Simulation summary

crystal & space group & system & functional & surface formation energy [J/m^2] & measured \\
\hline
Ag & R-3m & (10-11) face, thickness t = 12.3 Å & r²SCAN & 0.94 & Ag (Fm-3m): mean surface energy = 1.14 J/m² (crystal-vapour) \\